DFT (PBEsol) predicts that Ti2CuPd5 (I4/mmm) ((001) biaxial strain, ε = -2.4%) has a spin polarisation of the electronic states near the Fermi level of 44.51 %, a largest atomic spin magnetic moment of 0.376 μB, an elastic strain energy of 14.41 meV atom⁻¹ and a mean in-plane stress (negative in compression) of -7.184 GPa.
BLYP predicts that NiAs-type chromium(II) sulfide (P63/mmc) (at the lattice parameters of NbS) has a lowest zone-center optical phonon frequency (negative if imaginary) of 92.94 cm^-1.